First-principles data

## Ni₃Cs₂S₄ (space group Fmmm)
r²SCAN results
heat of formation: -0.90 eV per atom

## HgBF4 (space group C2/m)
r2SCAN+rVV10 results
heat of formation: -2.55 eV per atom

## Ag₆Cs₄S₅ (space group P31m)
r2SCAN+rVV10 results
heat of formation: -0.67 eV per atom

## BaSrAgGe3 (space group Fmmm)
r²SCAN results
heat of formation: -0.61 eV per atom

## Bi₂Au₃KRb₂ (space group R3̄m)
r2SCAN+rVV10 results
heat of formation: -0.39 eV per atom

## InZn₈ (space group I4/mmm)
r²SCAN results
heat of formation: 0.07 eV per atom

## BaAg2GaAl (space group Imm2)
r²SCAN results
heat of formation: -0.29 eV per atom

## BiFe₂La₅ (space group Fmmm)
r²SCAN results
heat of formation: -0.21 eV per atom

## Rb₅Cl₂F₃ (space group C2/m)
r2SCAN+rVV10 results
heat of formation: -2.64 eV per atom

## Sc11Ni4Cu9 (space group Cmmm)
r²SCAN results
heat of formation: -0.29 eV per atom

## triple perovskite Ir₂Ba₃NaO₉ (space group P6₃/mmc)
r²SCAN results
heat of formation: -1.97 eV per atom

## RhLaBa₂O₆ (space group Fm3̄m)
r²SCAN results
heat of formation: -2.47 eV per atom

## Mo₄K₂O₁₃ (space group P1̄)
r²SCAN results
heat of formation: -2.18 eV per atom

## InMgYTe₃ (space group Cmcm)
r2SCAN+rVV10 results
heat of formation: -1.05 eV per atom

## Ir₂Rh₂Ni (space group Immm)
r²SCAN results
heat of formation: 0.01 eV per atom

## SbXeF₇ (space group P2₁/c)
r2SCAN+rVV10 results
heat of formation: -1.89 eV per atom

## TlAuUS3 (space group Cmcm)
r2SCAN+rVV10 results
heat of formation: -1.04 eV per atom

## Pd₃Zr₂ (space group I4/mmm)
r²SCAN results
heat of formation: -0.73 eV per atom

## Cs2UO2Br4 (space group P21/c)
r2SCAN+rVV10 results
heat of formation: -2.29 eV per atom

## FeLi₂F₅ (space group Cmcm)
r2SCAN+U results
heat of formation: -2.89 eV per atom

## C₆H₁₃NO₄ (space group P2/c)
r2SCAN+rVV10 results
heat of formation: -0.51 eV per atom

## Zn₂Cu₂Mg (space group R3̄m)
r²SCAN results
heat of formation: -0.10 eV per atom

## CsRbGeOS2 (space group C2/m)
r2SCAN+rVV10 results
heat of formation: -1.43 eV per atom

## PdTlF₄ (space group C2/c)
r²SCAN results
heat of formation: -1.70 eV per atom

## Sn₃Ga₄In₂ (space group C2/m)
r²SCAN results
heat of formation: 0.12 eV per atom

## In₃Ag (space group Pm3̄m)
r²SCAN results
heat of formation: -0.04 eV per atom

## ZrScCSe (space group P6̄m2)
r²SCAN results
heat of formation: -1.37 eV per atom

## AlZnAgCu (space group P4mm)
r²SCAN results
heat of formation: -0.09 eV per atom

## GaAu₂Cu₆ (space group C2/m)
r²SCAN results
heat of formation: 0.00 eV per atom

## InNb₃Ti (space group C2/m)
r²SCAN results
heat of formation: -0.03 eV per atom

## PdCa₄Ge (space group C2/c)
r²SCAN results
heat of formation: -0.56 eV per atom

## UHO (space group F4̄3m)
r²SCAN results
heat of formation: -2.00 eV per atom